According to r2SCAN, TiZrSb in I4/mmm has a Zr-site V$_{zz}$ of -6.34 ×10²¹ V/m², an asymmetry parameter of the electric field gradient at Zr of 0.00, an absolute value of the nuclear quadrupole coupling constant of zirconium of 27.0 MHz, a position of the highest-frequency peak in the zirconium NQR spectrum of 8.09 MHz, a Ti-site V$_{zz}$ of -2.94 ×10²¹ V/m² and an asymmetry parameter of the electric field gradient at Ti of 0.06.

According to r2SCAN, AlY$_{4}$Ge$_{3}$ in Pmm2 has an interband ε$_{2}$ at 0.5 eV of 28, an interband ε$_{2}$ at 0.75 eV of 22, an interband ε$_{2}$ at 1 eV of 21, an interband ε$_{2}$ at 1.25 eV of 14, an interband ε$_{2}$ at 1.5 eV of 11 and an interband ε$_{2}$ at 2 eV of 12.

At the r2SCAN level, VBi$_{3}$O$_{7}$ in P-1 shows a m*$_{DOS}$ (electrons) of 7.1 m₀, a conduction band effective density of states N$_{c}$ at 300 K of 4.7e+20 cm⁻³, an energy separation to the next conduction band of 0.01 eV, a hole effective mass m$_{p}$* of 16 m₀, a hole DOS mass m$_{dh}$ of 11 m₀ and a valence band effective density of states N$_{v}$ at 300 K of 9.1e+20 cm⁻³.

At the r²SCAN+rVV10 level, C26H36CoN2O14 in P-1 shows a Co magnetic moment of 2.59 Bohr magnetons.

According to r²SCAN+rVV10, AlIn$_{2}$Sb$_{3}$ in I-4m2 has a ΔH$_{f}$ of -0.21 eV atom⁻¹.

At the r2SCAN level, SnRhPtO$_{6}$ in P4$_{2}$nm shows an electron effective mass in the ab plane of 6.6 m₀.

According to r²SCAN+rVV10, 3R-Nb$_{2}$CS$_{2}$ has a CIELAB lightness L* of 65, a color coordinate a* of -3, a CIE b* of -6 and a chroma (C*$_{ab}$) of 6.

According to r2SCAN, Mo$_{2}$AmKO$_{8}$ in C2/c has a largest sphere-integrated spin magnetic moment of 5.37 Bohr magnetons.